DFT results

Compound  Case  Functional  Remark  Adsorption energy before reaction (negative if bound) [eV]  Reaction energy (from the separated reactants to the separated products) [eV]  Reaction energy (from the separated reactants to the adsorbed products, before desorption) [eV]  Desorption energy of the gaseous product [eV]
α-cristobalite SiO2(101) surface with 4.9 single silanol groups/nm²  reaction O-H* + SiH2I2 → O-SiHI2* + H2 (first ligand exchange), simulation box cross-sectional area: 1.63 nm2  HSE06-D3(BJ)//r2SCAN+rVV10  not checked against measurements  -0.72  -1.31  -1.39  0.08